Computed values

| Crystal | Case | Functional | Remark | Q_Bader(Cl), q = +5 [e] |
|---|---|---|---|---|
| rutile TiO2 | Cl_i | r²SCAN | the guest may have taken a host atom's site | 2.13 |